Zn6AgTi7O21 (P1), two dopants in close proximity
functional: PBEsol
pair interaction energy E_int (negative values indicate attraction): -0.317 eV

Ba2Ga4PSe7 (P2), far pair
functional: HISS
remark: doubtful: it includes the strain energy of another functional's geometry
pair interaction energy E_int (negative values indicate attraction): -0.004 eV